Relaxed structures from a DFT study of interstitial F in Ga3AlP4 (P-43m)

They can include metastable forms and reference structures, such as a clean host or a free molecule. Learned potentials proposed many of the starting structures, and made any amorphous part.

A periodic cell (Al6FGa18P24, charge -1), relaxed in r2SCAN with forces of up to 0.38 eV/Å left:
49
Lattice="-5.4595 -5.4595 5.4595 -5.4595 5.4595 5.4595 -5.4595 0 -10.9189" pbc="T T T"
P -9.547 -1.37 -6.825
P -6.816 1.35 -6.843
Ga -8.153 -2.768 -5.46
Al -10.913 -0.016 -5.459
Al -5.47 -0.01 -5.453
Ga -8.194 2.673 -5.469
P -9.592 -4.079 -4.084
P -6.847 -1.327 -4.075
P -9.56 1.34 -4.094
P -4.079 1.349 -4.108
Ga -10.905 2.751 -2.771
Ga -10.905 -2.693 -2.694
Ga -8.23 -0.018 -2.679
Ga -2.728 -0.013 -2.738
Ga -5.449 2.671 -2.724
P -12.301 1.381 -1.495
P -14.997 -1.357 -1.357
P -4.102 -1.363 -1.373
P -9.556 4.093 -1.361
P -6.845 -4.077 -1.336
P -9.655 -1.276 -1.268
P -6.814 1.341 -1.348
Ga -8.229 -2.691 -0.015
Al -5.45 -0.012 0.013
Ga -8.149 2.749 -0.011
Al -11.099 0.177 0.178
F -12.173 1.252 1.246
P -1.363 -1.35 1.335
P -12.305 -1.492 1.387
P -6.815 -1.382 1.367
P -9.429 1.385 1.385
P -4.092 1.367 1.367
P -6.793 4.104 1.367
Ga -5.445 -2.73 2.724
Ga -13.625 -0.005 2.699
Ga -8.142 -0.006 2.743
Ga -2.728 -0.011 2.723
Ga -10.924 2.697 2.691
Ga -5.446 2.735 2.741
P -6.826 -4.094 4.072
P -9.561 -1.363 4.08
P -6.803 1.368 4.115
Ga -8.196 -2.736 5.44
Al -10.926 0.018 5.447
Ga -8.191 2.742 5.445
Al -5.461 -5.436 5.452
P -6.827 -1.387 6.804
P -9.557 1.368 6.798
Ga -8.197 -0.011 8.135

A periodic cell (Al6FGa18P24, charge +1), relaxed in r2SCAN with forces of up to 0.33 eV/Å left:
49
Lattice="-5.4595 -5.4595 5.4595 -5.4595 5.4595 5.4595 -5.4595 0 -10.9189" pbc="T T T"
P -9.542 -1.361 -6.814
P -6.805 1.38 -6.838
Ga -8.059 -2.608 -5.492
Al -5.428 0.044 -5.473
Al -10.903 0.005 -5.448
Ga -8.183 2.723 -5.446
F -10.388 -4.638 -4.636
P -12.254 -1.37 -4.083
P -6.752 -1.298 -4.061
P -9.538 1.364 -4.088
P -9.198 -3.731 -3.735
Ga -2.777 -0.006 -2.792
Ga -5.418 -2.707 -2.707
Ga -13.632 0.006 -2.728
Ga -8.158 0.044 -2.713
Ga -10.904 2.723 -2.741
Ga -10.908 -2.564 -2.566
P -4.082 -1.35 -1.355
P -12.265 1.368 -1.35
P -6.797 1.39 -1.358
P -9.554 4.103 -1.365
P -6.757 -4.058 -1.304
P -9.492 -1.259 -1.263
Ga -8.145 -2.7 0.041
Al -5.449 0.006 -0.002
Ga -8.186 2.724 -0.001
Al -10.903 0.058 0.066
P -9.554 -4.058 1.339
P -12.273 -1.351 1.37
P -6.786 -1.346 1.39
P -9.53 1.391 1.404
P -4.082 1.353 1.355
P -6.831 4.087 1.356
Ga -10.897 -2.714 2.738
Ga -5.44 -2.74 2.733
Ga -8.171 -0.002 2.744
Ga -2.724 0.003 2.715
Ga -5.468 2.692 2.692
Ga -13.529 -0.03 2.849
P -6.893 -4.095 4.011
P -4.072 4.039 4.045
P -9.532 -1.361 4.108
P -6.811 1.357 4.103
Al -5.767 5.154 5.159
Ga -8.24 2.667 5.447
Ga -8.179 -2.743 5.47
Al -10.896 -0.022 5.489
P -9.56 1.336 6.848
P -6.899 4.001 6.827

A periodic cell (Al6FGa18P24, atomic moments summing to 0.5 μB), relaxed in r2SCAN with forces of up to 0.43 eV/Å left:
49
Lattice="-5.4595 -5.4595 5.4595 -5.4595 5.4595 5.4595 -5.4595 0 -10.9189" pbc="T T T"
P -6.809 1.381 -6.857
P -9.547 -1.367 -6.815
Ga -8.08 -2.617 -5.468
Al -10.908 -0.001 -5.452
Al -5.41 0.068 -5.494
Ga -8.187 2.719 -5.463
F -10.392 -4.71 -4.635
P -12.259 -1.372 -4.087
P -6.726 -1.257 -4.092
P -9.544 1.364 -4.093
P -8.963 -3.526 -3.534
Ga -2.783 -0.009 -2.802
Ga -5.453 -2.698 -2.71
Ga -13.632 -0.014 -2.709
Ga -8.165 0.025 -2.721
Ga -10.918 2.719 -2.742
Ga -10.889 -2.607 -2.622
P -4.091 -1.354 -1.362
P -6.807 1.385 -1.362
P -9.553 4.103 -1.381
P -9.523 -1.247 -1.261
P -12.275 1.372 -1.343
Ga -8.143 -2.692 0.012
Al -5.45 0.007 -0.008
Ga -8.199 2.725 -0.01
Al -10.912 0.068 0.073
P -9.542 -4.045 1.329
P -4.079 1.347 1.345
P -12.283 -1.353 1.364
P -6.789 -1.345 1.382
P -9.54 1.401 1.412
P -6.835 4.074 1.355
Ga -10.91 -2.718 2.725
Ga -5.45 -2.744 2.736
Ga -8.184 -0.009 2.738
Ga -2.725 -0.012 2.713
Ga -5.47 2.677 2.687
Ga -13.546 -0.008 2.825
P -6.903 -4.107 4
P -4.099 4.024 4.04
P -9.542 -1.371 4.106
P -6.823 1.346 4.098
P -12.192 1.378 4.181
Al -5.749 5.188 5.208
Ga -8.257 2.654 5.444
Ga -8.172 -2.747 5.458
Al -10.885 -0.028 5.509
P -6.924 3.977 6.819
P -9.557 1.323 6.864

A periodic cell (Al6FGa18P24, charge +1), relaxed in r2SCAN with forces of up to 0.33 eV/Å left:
49
Lattice="-5.4595 -5.4595 5.4595 -5.4595 5.4595 5.4595 -5.4595 0 -10.9189" pbc="T T T"
P -6.845 1.38 -6.834
Ga -8.199 -2.704 -5.461
Ga -8.306 2.646 -5.51
Al -5.528 0.036 -5.415
P -9.566 -4.089 -4.099
P -6.86 -1.345 -4.083
P -9.627 1.345 -4.079
Ga -10.952 -2.715 -2.756
Ga -10.959 2.826 -2.806
Ga -5.483 -2.706 -2.748
Ga -8.207 0.007 -2.738
Ga -2.739 0.013 -2.73
Ga -5.401 2.668 -2.651
P -12.31 1.477 -1.474
P -6.839 -4.087 -1.379
P -9.556 -1.373 -1.388
P -4.12 -1.345 -1.379
P -6.86 1.365 -1.34
P -9.664 4.093 -1.279
Al -10.655 0.347 -0.302
Ga -8.186 -2.711 0.005
Al -5.469 0.007 0.009
Ga -8.145 2.815 0.016
F -11.88 -0.375 0.803
P -1.393 -1.298 1.308
P -9.56 -4.081 1.358
P -6.828 -1.356 1.358
P -4.111 1.389 1.353
P -9.486 1.456 1.365
P -6.797 4.156 1.366
P -12.637 -1.679 1.705
Ga -5.459 -2.716 2.714
Ga -8.178 0.013 2.71
Ga -2.756 0.016 2.716
Ga -5.462 2.753 2.718
Ga -13.823 0.03 2.888
P -6.836 -4.061 4.069
P -4.108 -1.351 4.09
P -9.558 -1.329 4.086
P -6.832 1.392 4.077
Al -5.478 -5.415 5.43
Ga -8.204 -2.721 5.443
Al -5.5 -0.002 5.436
Ga -8.2 2.755 5.434
Al -10.913 0.043 5.452
P -6.845 -1.361 6.801
P -9.547 1.393 6.809
Ga -8.189 0.01 8.16
P -9.559 -1.329 9.548

A periodic cell (Al6FGa18P24, charge -1), relaxed in r2SCAN with forces of up to 0.27 eV/Å left:
49
Lattice="-5.4595 -5.4595 5.4595 -5.4595 5.4595 5.4595 -5.4595 0 -10.9189" pbc="T T T"
Ga -8.166 -0.07 -8.148
P -6.837 1.31 -6.777
Ga -8.23 -2.792 -5.446
Al -5.487 -0.067 -5.428
Ga -8.221 2.685 -5.443
Al -10.943 5.39 -5.428
P -9.591 -4.149 -4.068
P -12.295 -1.406 -4.066
P -6.862 -1.438 -4.087
P -9.593 1.312 -4.096
P -4.133 1.29 -4.067
Ga -8.237 -0.067 -2.759
Ga -10.948 -2.781 -2.697
Ga -5.483 -2.755 -2.676
Ga -2.805 -0.071 -2.654
Ga -10.944 2.671 -2.714
Ga -5.495 2.682 -2.746
P -6.889 1.322 -1.473
P -12.32 1.312 -1.357
P -9.578 -1.418 -1.337
P -9.592 4.035 -1.342
P -4.223 -1.344 -1.247
Ga -8.226 -2.832 0.021
Al -10.956 -0.035 0.018
Ga -8.191 2.637 0.026
Al -5.664 0.124 0.199
F -6.682 1.232 1.245
P -6.885 -1.533 1.419
P -12.316 -1.401 1.368
P -9.622 1.312 1.407
P -3.985 1.318 1.419
P -6.884 4.084 1.407
Ga -5.505 2.626 2.704
Ga -5.488 -2.834 2.762
Ga -13.688 -0.063 2.752
Ga -8.232 -0.088 2.757
P -6.85 -4.169 4.137
P -9.611 -1.442 4.138
P -4.131 -1.418 4.112
P -12.315 1.299 4.104
P -6.882 1.315 4.147
P -4.135 4.032 4.114
Ga -8.181 -2.774 5.485
Al -10.97 -0.057 5.495
Al -5.502 -0.038 5.476
Ga -8.26 2.702 5.471
P -9.58 1.298 6.843
P -6.846 4.021 6.846
Ga -8.227 -0.064 8.213

A periodic cell (Al6FGa18P24, charge +1), relaxed in r2SCAN with forces of up to 0.29 eV/Å left:
49
Lattice="-5.4595 -5.4595 5.4595 -5.4595 5.4595 5.4595 -5.4595 0 -10.9189" pbc="T T T"
Ga -8.125 -0.034 -8.123
P -6.814 1.423 -6.816
Ga -8.21 -2.712 -5.479
Al -5.474 0.01 -5.471
Al -10.934 -5.384 -5.427
Ga -8.177 2.786 -5.447
P -9.587 1.436 -4.153
P -9.563 -4.05 -4.085
P -6.857 -1.344 -4.129
P -12.212 -1.249 -4.084
P -4.126 1.368 -4.109
Ga -8.286 0.013 -2.834
Ga -2.754 0.028 -2.754
Ga -10.908 -2.685 -2.735
Ga -5.469 2.73 -2.745
Ga -10.929 2.768 -2.741
P -6.947 1.374 -1.494
P -6.838 -4.081 -1.384
P -4.106 -1.405 -1.439
P -9.569 -1.333 -1.379
P -12.292 1.411 -1.381
P -9.561 4.123 -1.378
P -14.991 -1.249 -1.303
Al -5.79 -0.27 -0.33
Ga -8.243 -2.753 -0.033
Al -10.941 0.023 -0.032
Ga -8.208 2.734 -0.02
F -4.896 1.039 0.544
P -1.382 -1.338 1.338
P -9.575 1.369 1.323
P -6.83 4.117 1.344
P -6.897 -1.408 1.359
P -12.271 -1.329 1.366
P -3.775 1.741 1.69
Ga -5.47 -2.726 2.704
Ga -13.66 0.02 2.716
Ga -8.226 0.026 2.696
Ga -10.955 2.71 2.663
Ga -5.494 2.904 2.855
P -6.843 -4.07 4.089
P -9.566 -1.351 4.092
P -4.123 -1.346 4.074
P -6.843 1.397 4.058
Ga -8.054 -2.562 5.429
Al -10.929 0.027 5.443
Al -5.446 0.078 5.412
Ga -8.213 2.74 5.447
P -9.565 1.383 6.808
Ga -8.187 0.06 8.181

A periodic cell (Al12FGa36P48, charge -1), relaxed in r2SCAN with forces of up to 0.27 eV/Å left:
97
Lattice="5.4595 10.9189 5.4595 5.4595 5.4595 -10.9189 -5.4595 10.9189 -5.4595" pbc="T T T"
P 1.331 17.737 -15.017
Ga -0.002 13.654 -13.638
P 4.088 12.272 -12.266
P 1.348 15.023 -12.274
P 4.1 17.736 -12.255
Ga 2.738 8.192 -10.912
Al 0.003 10.915 -10.918
Al 5.448 10.911 -10.908
Ga 2.722 13.65 -10.924
Al -0.019 16.385 -10.924
Al 5.458 16.373 -10.918
Ga 2.733 19.092 -10.914
Al 5.459 21.824 -10.918
Al 5.458 27.291 -10.916
P 1.378 12.277 -9.566
P -1.377 15.028 -9.567
P 4.098 15.007 -9.556
P 1.359 17.733 -9.555
P 4.089 20.47 -9.554
P 4.078 9.566 -9.536
P 6.797 23.187 -9.547
Ga 2.731 5.471 -8.189
Ga 5.443 8.179 -8.199
Ga 5.464 13.645 -8.193
Ga 0.008 13.659 -8.24
Ga 2.732 16.369 -8.192
Ga 0.002 19.101 -8.196
Ga 5.463 19.104 -8.193
Ga 2.727 21.833 -8.189
Ga 0.021 8.234 -8.147
Ga 2.69 10.902 -8.146
P -1.377 12.301 -6.955
P 4.076 6.844 -6.814
P 6.833 9.542 -6.838
P 4.115 12.275 -6.836
P 1.369 15.004 -6.83
P 6.825 15.023 -6.824
P 4.101 17.738 -6.829
P 1.361 20.47 -6.823
P 6.825 20.47 -6.826
P 4.092 23.195 -6.823
P 1.277 9.647 -6.737
Al 0.002 5.46 -5.458
Ga 2.688 8.232 -5.478
Al 5.467 10.902 -5.469
Ga -2.695 13.609 -5.468
Ga 8.189 13.647 -5.461
Ga 2.784 13.657 -5.471
Al 0.002 16.376 -5.463
Ga 2.737 19.102 -5.464
Al 5.475 16.397 -5.449
Al -0.178 11.093 -5.282
F -1.244 12.162 -4.218
P 1.378 6.819 -4.102
P -1.388 9.425 -4.075
P 4.106 9.544 -4.1
P 1.496 12.305 -4.085
P 6.821 12.278 -4.103
P -1.361 15.043 -4.101
P 4.115 15.035 -4.096
P 9.546 15.013 -4.095
P 1.366 17.745 -4.104
P 6.823 17.769 -4.083
P 4.098 20.462 -4.108
Ga -2.704 10.905 -2.757
Ga 0.01 13.612 -2.765
Ga 2.722 21.833 -2.772
Ga 0.003 2.737 -2.721
Ga -2.73 5.459 -2.73
Ga 2.723 5.455 -2.724
Ga 0.005 8.14 -2.72
Ga 2.772 10.915 -2.722
Ga 5.464 13.648 -2.732
Ga -2.722 16.386 -2.739
Ga 2.73 16.377 -2.73
Ga 0.007 19.11 -2.727
P 1.356 4.103 -1.354
P 4.101 6.824 -1.369
P 1.363 9.555 -1.378
P 4.11 12.288 -1.35
P 1.363 15.021 -1.366
P 6.824 15.018 -1.369
P -1.36 17.744 -1.36
P 4.103 17.734 -1.379
P 1.376 20.472 -1.365
Ga 2.728 8.189 -0.011
Al 5.459 10.917 0.002
Ga 8.187 13.646 -0.002
Ga 2.726 13.656 -0.004
Ga 2.718 19.056 -0.004
P 1.363 6.829 1.356
P 4.092 9.553 1.363
P 1.366 12.279 1.358
P 6.806 12.287 1.351
P 4.095 15.014 1.363
Ga 2.734 10.925 2.73
P 4.099 12.281 4.098

A periodic cell (Al12FGa36P48, charge +1), relaxed in r2SCAN with forces of up to 0.16 eV/Å left:
97
Lattice="5.4595 10.9189 5.4595 5.4595 5.4595 -10.9189 -5.4595 10.9189 -5.4595" pbc="T T T"
F 0.522 17.186 -15.562
P 1.703 18.098 -14.669
P 1.352 15.021 -12.297
P 4.098 23.213 -12.278
P 4.138 17.787 -12.237
Al 5.458 10.918 -10.918
Ga 2.727 13.644 -10.926
Al 0.003 16.386 -10.913
Al 5.463 16.369 -10.908
Ga 2.74 19.125 -10.87
P 4.106 9.54 -9.556
P 1.363 12.283 -9.565
P -1.364 15.016 -9.561
P 4.08 15.014 -9.562
P 1.362 17.746 -9.553
P 6.795 17.755 -9.579
P 4.106 20.49 -9.532
Ga 8.119 16.359 -8.257
Ga 2.725 10.916 -8.195
Ga 8.192 10.958 -8.183
Ga 0.005 13.648 -8.201
Ga 5.439 13.641 -8.198
Ga 2.73 16.382 -8.188
Ga 5.463 19.105 -8.178
Ga 2.725 21.844 -8.178
Ga 5.458 24.552 -8.206
Ga 5.457 8.348 -8.03
P 4.111 6.826 -6.836
P 1.364 9.552 -6.831
P -1.362 12.277 -6.828
P 4.083 12.281 -6.827
P 1.364 15.01 -6.834
P 6.797 15.007 -6.841
P 4.095 17.745 -6.822
P 1.359 20.473 -6.827
P 6.832 20.472 -6.819
P 4.098 23.209 -6.821
P 6.864 9.654 -6.725
Al 10.6 16.07 -5.764
Ga 2.732 2.737 -5.466
Al -0.004 5.46 -5.455
Ga 2.722 8.183 -5.461
Al 0.011 10.919 -5.461
Ga 8.105 13.589 -5.474
Ga 2.728 13.652 -5.462
Ga -2.614 13.757 -5.502
Al 0.026 16.398 -5.482
Al 5.45 16.372 -5.463
Ga 2.734 19.118 -5.467
Ga 8.181 19.087 -5.457
Al 5.461 21.836 -5.462
Al 5.42 10.952 -5.408
P 1.358 6.824 -4.098
P 4.076 9.545 -4.09
P -1.367 9.56 -4.103
P 1.362 12.287 -4.101
P 6.784 12.279 -4.058
P 9.46 14.928 -4.102
P 4.09 15.017 -4.095
P -1.313 15.07 -4.064
P 1.381 17.739 -4.118
P 6.808 17.745 -4.1
P 4.093 20.482 -4.098
Ga -0.01 19.071 -2.782
Ga 2.72 21.854 -2.754
Ga -2.727 5.454 -2.727
Ga 2.726 5.456 -2.739
Ga 0.002 8.186 -2.73
Ga 5.455 8.189 -2.73
Ga 2.724 10.922 -2.729
Ga 0.04 13.661 -2.72
Ga 5.451 13.671 -2.711
Ga 2.735 16.386 -2.731
Ga 8.177 16.39 -2.745
Ga 5.451 19.114 -2.73
Ga -2.621 10.887 -2.625
P 1.351 4.084 -1.37
P -1.363 6.823 -1.368
P 4.088 6.819 -1.371
P 1.356 9.559 -1.37
P 4.091 12.287 -1.366
P 1.38 15.029 -1.357
P 6.828 15.033 -1.36
P 4.097 17.749 -1.361
P 1.374 20.426 -1.426
Ga 2.722 8.183 -0.013
Al 5.451 10.913 -0.012
Ga 2.732 13.643 0.002
Al 0 16.376 0.001
Ga 2.722 19.096 0.005
P 4.081 9.549 1.346
P 6.818 12.285 1.341
P 1.354 6.827 1.356
P 4.092 15.013 1.365
P 1.366 17.737 1.362
Ga 5.456 13.628 2.707
P 4.009 12.271 4.003

A periodic cell (Al12FGa36P48, atomic moments summing to 0.5 μB), relaxed in r2SCAN with forces of up to 0.23 eV/Å left:
97
Lattice="5.4595 10.9189 5.4595 5.4595 5.4595 -10.9189 -5.4595 10.9189 -5.4595" pbc="T T T"
F 0.503 17.125 -15.538
P 1.359 15.028 -12.304
Al 0.011 10.93 -10.916
Ga 2.725 13.655 -10.934
Al 0.005 16.388 -10.926
Ga 2.746 19.131 -10.901
P 4.106 9.539 -9.554
P 1.372 12.294 -9.56
P -1.359 15.02 -9.562
P 4.089 15.017 -9.563
P 1.368 17.753 -9.565
P 6.815 17.759 -9.561
P 4.104 20.492 -9.536
Ga 0 8.196 -8.191
Ga 2.73 10.914 -8.199
Ga 0.002 13.648 -8.196
Ga 5.442 13.636 -8.201
Ga 2.733 16.387 -8.197
Ga 5.466 19.114 -8.18
Ga 2.729 21.848 -8.177
Ga 5.453 24.566 -8.208
Ga 5.481 8.303 -8.078
P 4.109 6.827 -6.844
P 1.366 9.557 -6.829
P -1.364 12.285 -6.826
P 4.085 12.282 -6.824
P 1.372 15.016 -6.84
P 6.799 15.001 -6.842
P 4.099 17.749 -6.824
P 1.363 20.477 -6.827
P 6.833 20.479 -6.815
P 4.102 23.212 -6.816
P 6.837 9.662 -6.721
Al 10.626 16.11 -5.702
Ga 2.731 2.738 -5.461
Ga 2.728 8.179 -5.47
Al 0.003 10.923 -5.459
Ga 8.1 13.571 -5.473
Ga -2.623 13.749 -5.475
Ga 2.725 13.652 -5.462
Al 0.056 16.423 -5.486
Al 5.455 16.373 -5.465
Ga 2.752 19.135 -5.463
Ga 8.194 19.088 -5.463
Al 0.001 5.469 -5.446
Al 5.421 10.955 -5.401
P 1.366 6.83 -4.092
P 4.073 9.546 -4.09
P -1.37 9.566 -4.098
P 1.356 12.295 -4.097
P 9.437 14.903 -4.11
P 4.09 15.02 -4.094
P -1.274 15.106 -4.094
P 6.814 17.744 -4.102
P 1.404 17.757 -4.122
P 4.106 20.497 -4.093
P 6.774 12.279 -4.046
P -3.514 12.853 -3.545
Ga -0.004 19.069 -2.779
Ga -2.727 5.461 -2.727
Ga 2.729 5.455 -2.736
Ga -0.002 8.194 -2.734
Ga 5.46 8.19 -2.737
Ga 2.719 10.924 -2.732
Ga 0.016 13.67 -2.719
Ga 5.453 13.677 -2.702
Ga -2.722 16.387 -2.727
Ga 2.739 16.393 -2.727
Ga 8.187 16.38 -2.749
Ga 2.718 21.85 -2.737
Ga -2.626 10.922 -2.635
P 1.364 4.086 -1.367
P -1.36 6.826 -1.366
P 4.097 6.824 -1.375
P 1.361 9.559 -1.365
P 4.089 12.288 -1.364
P 1.382 15.032 -1.358
P 6.826 15.039 -1.351
P -1.366 17.746 -1.368
P 4.103 17.756 -1.356
P 1.355 20.426 -1.427
P -1.283 12.309 -1.285
Al 0 5.451 -0.001
Ga 2.725 8.178 -0.013
Al 0.031 10.916 0.032
Al 5.453 10.916 -0.008
Ga 2.735 13.652 0.006
Al 0.001 16.382 0
Ga 2.718 19.113 0
P 4.084 9.546 1.346
P 6.819 12.285 1.348
P 1.36 6.817 1.357
P 4.099 15.018 1.37
P 1.366 17.744 1.362
Ga 2.676 10.903 2.676
Ga 5.459 13.63 2.723
P 4.015 12.267 4.006

A periodic cell (Al12FGa36P48, charge -1), relaxed in r2SCAN with forces of up to 0.18 eV/Å left:
97
Lattice="5.4595 10.9189 5.4595 5.4595 5.4595 -10.9189 -5.4595 10.9189 -5.4595" pbc="T T T"
Ga 2.73 16.376 -13.645
P 1.363 15.01 -12.285
P 4.091 17.738 -12.278
P 4.077 23.222 -12.276
Ga 2.789 8.196 -10.929
Al 0.005 10.915 -10.921
Ga 2.736 13.639 -10.924
Al 0 16.373 -10.916
Ga 2.725 19.107 -10.918
Al 5.442 21.845 -10.924
P 4.119 9.573 -9.554
P 1.371 12.279 -9.559
P -1.365 15.008 -9.553
P 4.099 14.997 -9.566
P 1.346 17.747 -9.567
P 4.084 20.487 -9.567
P 6.822 23.192 -9.554
P 6.824 12.307 -9.538
Ga 2.784 5.449 -8.179
Ga 5.464 8.189 -8.188
Ga -2.723 10.925 -8.194
Ga 2.731 10.908 -8.184
Ga 8.19 10.927 -8.186
Ga 0.007 13.642 -8.187
Ga 2.719 16.366 -8.234
Ga 5.467 19.113 -8.238
Ga 2.718 21.826 -8.184
Ga 8.188 21.824 -8.189
Ga 5.462 24.554 -8.192
Ga 5.478 13.686 -8.144
Ga 8.147 16.36 -8.144
P 4.076 17.756 -6.959
P 4.113 6.828 -6.808
P 1.357 9.549 -6.831
P 6.824 9.558 -6.825
P -1.361 12.283 -6.817
P 4.101 12.271 -6.833
P 1.373 15.007 -6.828
P 1.355 20.472 -6.814
P 6.829 20.457 -6.827
P 4.098 23.194 -6.828
P 6.733 15.102 -6.733
Ga 2.725 8.197 -5.467
Al 0 10.9 -5.462
Al 5.455 10.913 -5.455
Ga -2.728 13.648 -5.456
Ga 2.718 13.601 -5.462
Ga 8.146 13.685 -5.475
Al -0.001 16.369 -5.461
Ga 2.764 19.069 -5.471
Ga 2.731 24.562 -5.465
Al 5.28 16.559 -5.277
F 4.249 17.641 -4.228
P 1.368 6.823 -4.1
P -1.37 9.55 -4.092
P 4.088 9.552 -4.092
P -4.094 12.28 -4.097
P 1.339 12.266 -4.091
P 6.831 12.273 -4.102
P 4.064 14.892 -4.068
P -1.369 15.013 -4.091
P 9.572 14.996 -4.103
P 1.333 17.735 -4.096
P 6.97 17.757 -4.082
P 4.094 20.505 -4.099
Ga 5.465 19.058 -2.778
Ga 2.732 5.461 -2.73
Ga 0.001 8.183 -2.732
Ga 5.459 8.195 -2.724
Ga 2.726 10.918 -2.728
Ga -0.004 13.645 -2.722
Ga 5.465 13.605 -2.72
Ga 2.736 16.353 -2.739
Ga -0.01 19.101 -2.735
P 1.366 4.1 -1.362
P -1.36 6.815 -1.369
P 4.095 6.822 -1.363
P 1.364 9.548 -1.365
P 1.343 15.011 -1.352
P 6.832 15.01 -1.378
P 1.373 20.464 -1.372
P 4.093 12.266 -1.349
P 4.096 17.731 -1.336
Al 0.017 5.477 0.011
Ga 2.735 8.19 0.008
Al 0 10.911 0
Al 5.45 10.903 0.013
Ga 2.727 13.643 -0.008
Al 5.466 16.369 -0.001
Ga 2.735 19.094 0.005
Al 0.011 21.826 -0.006
P 4.075 9.561 1.387
P 1.376 12.274 1.35
P 6.822 12.284 1.358
P 4.096 15.008 1.36
Ga 5.464 13.648 2.723
P 4.118 12.274 4.08

A periodic cell (Al12FGa36P48, charge +1), relaxed in r2SCAN with forces of up to 0.15 eV/Å left:
97
Lattice="5.4595 10.9189 5.4595 5.4595 5.4595 -10.9189 -5.4595 10.9189 -5.4595" pbc="T T T"
Ga 2.728 16.384 -13.648
P 1.354 15.019 -12.297
Ga 2.883 8.332 -10.93
Ga 2.719 13.639 -10.94
Al -0.016 16.373 -10.936
Ga 2.733 19.105 -10.92
Al 5.456 21.836 -10.915
P 1.354 12.285 -9.565
P -1.378 15.018 -9.567
P 4.077 15.004 -9.583
P 1.317 17.754 -9.604
P 4.095 20.47 -9.552
P 6.819 23.197 -9.555
P 4.181 9.651 -9.52
Ga 5.451 13.613 -8.25
Ga 2.633 16.347 -8.286
Ga 5.498 8.205 -8.187
Ga 2.736 10.965 -8.182
Ga -0.022 13.64 -8.202
Ga 0 19.104 -8.188
Ga 5.451 19.078 -8.204
Ga 2.733 21.831 -8.187
Ga 5.461 24.556 -8.189
Ga 2.806 5.392 -8.114
Ga -0.011 8.322 -8.041
P 6.832 14.961 -6.889
P 3.972 17.714 -6.947
P 4.104 6.864 -6.817
P 6.838 9.568 -6.818
P -1.377 12.28 -6.834
P 4.102 12.303 -6.818
P 1.335 15.005 -6.845
P 9.554 17.743 -6.813
P 6.814 20.45 -6.816
P 1.368 20.47 -6.826
P 4.096 23.196 -6.824
P 1.397 9.646 -6.744
Al 5.147 16.089 -5.777
Al 0.002 5.461 -5.45
Al -5.449 10.919 -5.46
Al 5.458 10.916 -5.46
Ga -2.733 13.65 -5.466
Ga 2.67 13.617 -5.471
Ga 8.179 13.626 -5.462
Al -0.011 16.371 -5.467
Ga 2.714 19.077 -5.469
Al 5.459 21.83 -5.456
Ga 2.729 24.556 -5.459
Ga 2.731 8.204 -5.424
Al -0.03 10.959 -5.417
F 6.051 17.374 -4.897
P 1.361 6.826 -4.096
P -1.375 9.554 -4.092
P 4.101 9.566 -4.083
P -4.096 12.286 -4.101
P 1.34 12.292 -4.069
P 6.823 12.275 -4.097
P -1.371 15.014 -4.1
P 4.035 14.966 -4.09
P 9.553 15.003 -4.113
P 1.345 17.744 -4.1
P 4.102 20.445 -4.103
P 7.163 18.09 -3.763
Ga 2.733 5.466 -2.731
Ga -0.003 8.191 -2.733
Ga 2.725 10.924 -2.727
Ga 5.458 13.628 -2.742
Ga -0.005 13.671 -2.717
Ga 2.715 16.399 -2.738
Ga -0.009 19.113 -2.729
Ga 2.725 21.826 -2.736
P 1.368 4.094 -1.379
P -1.372 6.821 -1.379
P 4.097 6.83 -1.363
P 1.362 9.557 -1.372
P -1.364 12.289 -1.367
P 4.094 12.286 -1.363
P 1.369 15.031 -1.362
P 6.807 15.005 -1.368
P -1.362 17.742 -1.366
P 4.105 17.743 -1.364
P 1.363 20.467 -1.368
Al 0.045 5.5 -0.032
Ga 2.745 8.212 -0.007
Al -0.008 10.912 -0.013
Al 5.464 10.918 -0.007
Ga 2.73 13.654 -0.006
Ga 2.724 19.105 0.007
P 1.394 6.832 1.336
P 1.357 12.283 1.343
P 4.099 9.574 1.367
P 6.823 12.279 1.358
P 4.095 15.01 1.361
Ga 2.734 5.464 2.723
Ga 2.721 10.94 2.714
Ga 5.464 13.645 2.724
Ga 2.724 16.366 2.725

A periodic cell (Al6FGa18P24, charge +1), relaxed in r2SCAN with forces of up to 0.49 eV/Å left:
49
Lattice="-5.4595 -5.4595 5.4595 -5.4595 5.4595 5.4595 -5.4595 0 -10.9189" pbc="T T T"
P -6.84 1.364 -6.868
P -9.533 -1.324 -6.81
Ga -8.185 -2.725 -5.469
Al -5.495 0.033 -5.478
Ga -8.22 2.706 -5.534
P -9.681 -4.073 -4.222
P -6.831 -1.352 -4.087
P -9.566 1.389 -4.108
Ga -2.705 0.094 -2.781
Ga -10.938 -2.717 -2.734
Ga -5.313 -2.55 -2.738
Ga -8.203 0.028 -2.748
Ga -10.983 2.697 -2.746
Ga -5.476 2.734 -2.732
P -9.55 -1.345 -1.377
P -12.328 1.352 -1.376
P -6.836 1.377 -1.383
P -4.006 -1.229 -1.348
P -9.637 4.042 -1.349
P -6.511 -3.718 -1.047
Al -0.1 0.016 -0.104
Al -10.93 0.033 -0.021
Al -5.45 0.066 -0.003
Ga -8.193 2.724 -0.018
Ga -8.2 -2.545 0.138
P -9.567 -4.054 1.326
P -12.277 -1.414 1.284
P -6.856 4.111 1.35
P -1.369 -1.336 1.357
P -6.793 -1.228 1.443
P -9.574 1.395 1.37
P -4.095 1.415 1.358
Ga -14.059 -0.364 2.326
Ga -5.437 -2.658 2.742
Ga -2.747 0.019 2.698
Ga -5.482 2.749 2.713
Ga -8.202 0.089 2.777
F -13.082 1.102 3.282
P -6.848 -4.009 4.033
P -9.564 -1.34 4.067
P -6.826 1.416 4.118
Ga -8.197 -2.691 5.45
Al -10.861 -0.037 5.522
Al -5.466 0.023 5.457
Ga -8.179 2.781 5.458
P -6.828 -1.338 6.816
P -9.556 1.428 6.823
Ga -8.217 0.007 8.169
P -9.587 -1.345 9.526
